monoclinic HfMnAu4 (C2/m, #12)
functional: DFT (r2SCAN)
incompressibility: 146 GPa

trigonal FePtSbO6 (P-31c, #163)
functional: r2SCAN+U
incompressibility: 192 GPa

tetragonal Sr2PdGa7 (P-4m2, #115)
functional: DFT (r2SCAN)
incompressibility: 63 GPa

tetragonal La5PdGa4 (P4/mmm, #123)
functional: DFT (r2SCAN)
incompressibility: 58 GPa